{"compound": "transfer of one hydrogen atom from CH3CH2OH* to the surface, leaving CH3CHOH*, on Ir(111) initially covered with 1.9 EtCp groups/nm²", "system": "slab cell with a surface area of 1.61 nm²", "method": "rev-vdW-DF2", "remark": "not checked against measurements", "reaction energy (each species adsorbed separately) [eV]": -0.03}
{"compound": "the reaction Hf(N(CH3)2)4(g) + SiH3N(CH3)2(g) → HfSi(s) + HN(CH3)2(g) + 4 CH3NCH2(g) + 3 H2(g)", "method": "optB88-vdW//rev-vdW-DF2", "remark": "this method missed its lab check, putting depositions too far uphill", "electronic reaction energy [eV]": 5.48, "reaction free energy with each gas at 1 bar (200 °C) [eV]": 1.02, "reaction free energy with each gas at 1 bar (300 °C) [eV]": 0.22, "reaction free energy with each gas at 1 bar (400 °C) [eV]": -0.58}
{"compound": "F on O's site in amorphous In-Ga oxide (In:Ga = 1:2)", "system": "at an O site originally bonded to Ga at 1.88 Å, Ga at 1.91 Å, Ga at 1.95 Å", "method": "r2SCAN meta-GGA", "remark": "a learned potential made the glass; not checked against measurements; one site in one model", "Fermi level, counted upwards from the conduction band minimum, at which the ion takes two electrons and parts into a neutral O vacancy and a distant ion (charge +1) [eV]": 0.84}
{"compound": "non-crystalline InGaZnO4", "system": "reaction Ga-O + HCl → Ga-Cl + H-O of one molecule with one Ga-O bond, one representative site: d(Ga–O) = 1.84 Å, attacked Ga neighbors 4 O, leaving O neighbors 2 Ga + 1 Zn, ∠Ga–O–X = 115°, 122° from this bond", "method": "rev-vdW-DF2 on r²SCAN+rVV10 geometries", "remark": "the same calculation in r2SCAN+rVV10 missed its lab check on reaction energies; a learned potential made the glass; other bonds change too; the search is unsure in glasses with a metal; the molecule falls apart with no barrier; the attacked bond doesn't fully break; includes a lasting rearrangement of the glass", "reaction energy (from the free gas and the empty glass, negative if favourable) [eV]": 1.43}
{"compound": "the sublimation In2(C12H26N2O2)2(Me)2(s) → In2(C12H26N2O2)2(Me)2(g) (C12H26N2O2 has SMILES CN(C)CCN(CC(C)(C)[O-])CC(C)(C)[O-])", "system": "molecular crystal, space group P21/c, 2 formula units per primitive cell, hypothetical packing copied from the Al analogue", "method": "r²SCAN+rVV10//rev-vdW-DF2", "remark": "the same calculation in rev-vdW-DF2 missed its lab check on differences between like compounds", "static sublimation energy (no vibrations) [kJ/mol]": 188.4, "sublimation enthalpy at 298 K (estimated as the static energy minus 2RT) [kJ/mol]": 183.4}
{"compound": "non-crystalline ZrO2", "system": "reaction Zr-O + CH3OH → Zr-OCH3 + H-O of one molecule with one Zr-O bond, lowest-lying among such bonds considered", "method": "rev-vdW-DF2 on r²SCAN+rVV10 geometries", "remark": "the same calculation in r2SCAN+rVV10 missed its lab check on reaction energies; a learned potential made the glass; the search is unsure in glasses with a metal; the attacked bond doesn't fully break", "reaction energy (from the free gas and the empty glass, negative if favourable) [eV]": -0.15}
{"compound": "wurtzite AlN with Y on 16.7% of the cation sites, with the dopants filling whole columns along c", "system": "stress-free, Al40Y8N48 cell, lowest unconstrained path found for polarization reversal in 48 formula units", "method": "r2SCAN meta-GGA", "remark": "not checked against measurements", "switching barrier [meV per formula unit]": 73.6}
{"compound": "otherwise bare β2(2×4)-reconstructed GaAs(001) surface", "system": "reaction SH* → S* + H* (decomposition of an adsorbed fragment; the group's H moves to a surface As atom that is three or more bonds from its site, and its S atom bonds to a surface Ga atom that is two bonds from its site) at a threefold atom at the trench's edge and the dimer atom that it bears (Ga-SH and As-H), in-plane supercell area 2.55 nm²", "method": "transition-state theory on r²SCAN+rVV10", "remark": "this method missed its lab check on barriers", "log10 of the rate constant of crossing the barrier in s⁻¹ (400 °C)": 5.3, "log10 of the rate constant of crossing the barrier in s⁻¹ (550 °C)": 6.4, "log10 of the rate constant of crossing the barrier in s⁻¹ (700 °C)": 7.2}
{"compound": "(2×2)-O/Ru(0001) (0.25 ML, hcp hollow)", "system": "C atom (bonded to 3 H and N; C-N 1.47 Å; one of 3 alike) of intact adsorbed Hf(NEtMe)4, surface concentration Γ = 0.57 nm⁻²", "method": "RPBE ΔSCF on r²SCAN+rVV10 geometries", "remark": "its lab check passed, but had no case like this", "core-level C 1s binding energy (from the Fermi level, calibrated to one measured line) [eV]": 285.13}
{"compound": "Ti at the coincidence interface of Ir(111) with bcc Ta(110)", "system": "one solute atom per 0.77 nm², matched at 6:5 surface cells, rotated by 19.5°, Ta strained by 0.8% and -1.3%", "method": "RPBE", "remark": "not checked against measurements; an idealized interface, with no sites tried inside the Ta", "segregation energy from a substitutional site in bulk Ir (negative if bound) (most stable site) [eV]": 0.10}
{"compound": "a-In-Zn-O (cation ratio In:Zn = 1:2)", "system": "O atom (bonded to 1 In and 3 Zn at 1.96 to 2.23 Å) (the higher in coupling of 2 such), quenched sample no. 4, free of defects", "method": "r2SCAN meta-GGA", "remark": "such values missed their lab check; a learned potential made the glass", "quadrupole coupling C_Q of ¹⁷O [MHz]": 2.74, "field-gradient asymmetry η": 0.65}
{"compound": "c-boron nitride", "system": "C-O pair (C(N)–O(N)), charge 0, Cs symmetry, atom: the defect's O, with 4 B as neighbours", "method": "r2SCAN meta-GGA", "single-atom (Einstein) wavenumber (stiffest axis, with all other atoms held) [cm-1]": 646, "single-atom (Einstein) wavenumber (middle axis, with all other atoms held) [cm-1]": 629, "single-atom (Einstein) wavenumber (softest axis, with all other atoms held) [cm-1]": 588}
{"compound": "near-interfacial V_Ge center in a HfO2-on-Ge(001) stack", "system": "d = 7.5 Å into Ge, interface 1, upper Ge (001)/HfO2, 4 Ge neighbours bonded to the site, EF = VBM(Ge), referenced to Ge", "method": "HISS", "remark": "one site in one model; not converged with the cell's size; not checked against measurements", "formation energy (charge -1) [eV]": 4.01, "formation energy (charge -2) [eV]": 4.53}
{"compound": "MgZnSe2", "space_group": "P-4m2", "system": "Na interstitial defect, atomically ordered alloy", "method": "r²SCAN+rVV10", "Bader charge of the Na atom (defect charge +1) [e]": 0.81}
{"compound": "amorphous InGaZnO_x (In/Ga/Zn molar ratio 10/1/1)", "system": "In atom (bonded to 5 O; 3.89 Å from the defect) at an O vacancy (charge +2; the missing O was bonded to 4 In; nearest metals In at 2.2 Å, In at 2.4 Å, In at 2.7 Å, In at 2.8 Å and In at 3.5 Å)", "method": "LAK on r²SCAN geometries", "remark": "such values missed their lab check, which had only other elements; a learned potential made the glass", "quadrupole coupling C_Q of ¹¹⁵In [MHz]": 222}
{"compound": "rutile titania", "space_group": "P4_2/mnm", "system": "Au substitutional on Ti, spin magnetic moments of 0 and 1 μB in charge states -1 and -2, respectively", "method": "r²SCAN + one-dimensional multiphonon theory with HSE06 coupling", "remark": "depends on the cell's size; the host also self-traps holes; a lower state was found; other routes probably dominate; depends on where the coupling is taken; such values missed their lab check badly, and real capture can be far faster", "direct multiphonon capture cross-section at 300 K (hole capture at charge -2) [cm²]": 9e-22}
{"compound": "H_i point defect near the interface of a-La2O3 on a-SiO2", "system": "charge-dependent bonding (+1: 1 La + 1 O, -1: 4 La), 1.6 Å within a-La2O3 from interface 2", "method": "TASK", "remark": "one site in one model; shallow levels aren't counted; includes a wider rearrangement of the stack; its depth differs with its charge", "stable charge with the Fermi level at the VBM of amorphous La2O3 [e]": 1, "stable charge with the Fermi level at the CBM of amorphous La2O3 [e]": -1}
{"compound": "ZrSi2", "space_group": "Cmcm", "system": "Cl trapped at a vacancy of Si, the lowest of the inequivalent Si sites, Cl next to 10 Si and 4 Zr", "method": "r2SCAN meta-GGA", "remark": "rough, from a coarse k-mesh", "relaxation volume [Å³]": 8.7}
{"compound": "non-crystalline Y2Si2O7", "system": "reaction Si-O + HF → Si-F + H-O of one molecule with one Si-O bond, single Si–O bond (1.61 Å) selected for a low-lying transition state, with the Si under attack coordinated by 4 O and the leaving O coordinated by 1 Si + 2 Y, angles to the bond 88° and 141°, product state", "method": "r²SCAN+rVV10", "remark": "a learned potential made the glass; other bonds change too; the molecule splits at another bond first; the attacked bond doesn't fully break", "Bader charge of the attacked Si [e]": 3.25, "Bader charge of the leaving O [e]": -1.49, "Bader charge of the molecule's F [e]": -0.85, "Bader charge of the transferred H [e]": 0.68}
{"compound": "reaction Ti(CH3)2Cp2* + H* → Ti(CH3)Cp2* + CH4* on Si-terminated C49-TiSi2(021) (axes a < c < b)", "method": "optB88-vdW//rev-vdW-DF2", "remark": "this method puts whole depositions too far uphill", "reaction energy (each species adsorbed separately) [eV]": -0.08}
{"compound": "a-Ga-Zn-O (cation ratio Ga:Zn = 5:1)", "system": "12 Zn atoms, quenched sample no. 8, free of defects", "method": "r2SCAN meta-GGA", "remark": "such values missed their lab check; a learned potential made the glass", "mean size of the quadrupole coupling C_Q of ⁶⁷Zn (over all) [MHz]": 18.0, "mean size of the quadrupole coupling C_Q of ⁶⁷Zn (over the 9 bonded to 4 O) [MHz]": 19.4, "mean size of the quadrupole coupling C_Q of ⁶⁷Zn (over the 3 bonded to 5 O) [MHz]": 13.8}
{"compound": "bare rutile SnO2(110)", "system": "ordered monolayer of the phosphonic acid C11H25O4P (R-PO(OH)2 → RPO3H* + H*, R = 11-hydroxyundecyl, H* on a surface anion), 4.66 molecules/nm², 2 per cell", "method": "r²SCAN+rVV10 on rev-vdW-DF2 geometries", "remark": "this kind of calculation missed its lab check; sensitive to the slab's thickness; such changes were mostly too negative; not every molecule is bonded to the surface; a proton has passed between the heads, so the equation gives their average form", "change in work function on coating (the step in the vacuum level, with no band bending) [eV]": -1.06}
{"compound": "CHF3 adsorbed on Si0.5Ge0.5(100) terminated by OH at every dimer Si and H at every dimer Ge, on alternating sides of the row", "system": "adsorbed without dissociation, 0.82/nm²", "method": "r²SCAN+rVV10", "remark": "one random arrangement of the alloy", "net Bader charge on the adsorbate [e]": -0.03, "vacuum level shift on adsorption [eV]": 0.08}
{"compound": "O vacancy capturing one H in amorphous In-Sn-O (In:Sn = 5:1)", "system": "site-averaged", "method": "r2SCAN meta-GGA", "remark": "a learned potential made the glass; not checked against measurements; in r2SCAN it would probably ionise first at some sites", "lowest single-hop barrier (charge +1, from H on metal to a hydroxyl) [eV]": 1.15}
{"compound": "alpha-Al2O3", "space_group": "R-3c", "system": "F on O's site next to Hf on Al's site, in its lowest form at each charge", "method": "r2SCAN meta-GGA", "remark": "not checked against measurements", "relaxation volume (charge 0) [Å³]": 18.0, "slope of the formation energy with tensile biaxial strain in the (001) plane (charge 0) [meV/%]": -535, "slope of the formation energy with tensile strain under uniaxial stress along [100] (charge 0, minimum over orientations) [meV/%]": -198, "slope of the formation energy with tensile strain under uniaxial stress along [100] (charge 0, maximum over orientations) [meV/%]": -171}
{"compound": "(101) surface of α-cristobalite SiO2 with a single-silanol density of 4.9 nm⁻²", "system": "O atom (in C4H12NO3Si; bonded to O and C; accepting an H bond from O) of the adsorbed product of the step O-SiH2(NEt2)* + O3 → O-SiH2(NEtCHMe-OOOH)* (earlier: SiH2(NEt2)2 binds at O-H and loses NEt2 as HNEt2), surface concentration Γ = 0.61 nm⁻²", "method": "r²SCAN on r²SCAN+rVV10 geometries", "remark": "the product may have lower forms", "Bader charge of O (ground state) [e]": -0.56}
{"compound": "formation of SiH2CH3* and H* from SiH3CH3* on the Co/Si-terminated CoSi(100) slab at an initial coverage of 13.7 Si* per nm²", "system": "slab cell with a surface area of 1.17 nm²", "method": "r²SCAN+rVV10//rev-vdW-DF2", "remark": "not checked against measurements; the slab's lower magnetic state isn't used", "reaction energy (each species adsorbed separately) [eV]": -1.07}
{"compound": "a-In-Zn-O (cation ratio In:Zn = 2:1)", "system": "H atom (neighbours In at 1.73 Å (which has 5 O), Zn at 1.82 Å (3 O), In at 2.11 Å (6 O); nearest O at 2.25 and 2.39 Å) at interstitial H (charge -1; as H on metal; nearest metals In at 1.7 Å, Zn at 1.8 Å, In at 2.1 Å, In at 3.3 Å and In at 3.4 Å)", "method": "r2SCAN meta-GGA", "remark": "such values missed their lab check, which had only other elements; a learned potential made the glass; usually not the lowest form at this charge", "quadrupole coupling C_Q of ²H [MHz]": 0.062, "field-gradient asymmetry η": 0.76}
{"compound": "Sn(NMe2)4 adsorbed on Si(100)-(2×1), with one NH2 and one H on each dimer, and every NH2 on the same side of the row", "system": "adsorbed without dissociation, 0.85/nm²", "method": "r²SCAN+rVV10", "deformation energy of the surface [eV]": 0.18, "deformation energy of the adsorbate [eV]": 0.43, "interaction energy of the deformed adsorbate and surface [eV]": -1.41, "nonlocal dispersion term of the adsorption energy [eV]": -0.61}
{"compound": "layered hexagonal phase of ZnO with a cobalt cation fraction of 16.7%, constrained to stay flat", "system": "relaxed lattice parameters and positions (zero stress), one Zn40Co8O48 SQS, no configurational averaging", "method": "HSE06 on r²SCAN+rVV10 geometries", "remark": "not checked against measurements", "highest filled level relative to the wurtzite phase's (aligned at the anions) [eV]": -0.07, "lowest empty level relative to the wurtzite phase's (aligned at the anions) [eV]": 0.07}
{"compound": "amorphous silicon oxycarbide with 9% C and no H (modelled as Si42C10O64)", "system": "reaction Si-C + HBr → Si-Br + H-C of one molecule with one Si-C bond, at one 1.88 Å bond picked for a low transition state, with the attacked Si bonded to 2 O and 2 C, and the leaving C to 4 Si at angles of 87°, 109° and 139° to the bond", "method": "rev-vdW-DF2 on r²SCAN+rVV10 geometries", "remark": "barely checked against measurements; the glass is a bond-switching model; probably about 0.2 eV too low, to judge by coupled cluster on molecules", "transition-state energy (relative to the free gas and the empty glass) [eV]": 1.33, "activation barrier (from the molecule's lowest state beside the bond) [eV]": 1.77}
{"compound": "hafnium dioxide", "space_group": "Pca2_1", "system": "Sc-Si pair (Sc(Hf)–Si(Hf)), 0 charge state, S = 1/2, symmetry close to C1", "method": "DD-PBE0 on HSE06 geometries", "remark": "a lower, rearranged state exists; the electron may be partly the host's own", "net spin on all the Hf atoms [electrons]": -0.01, "net spin on all the O atoms [electrons]": 1.02, "net spin on all the Sc atoms [electrons]": 0.00, "net spin on all the Si atoms [electrons]": -0.01}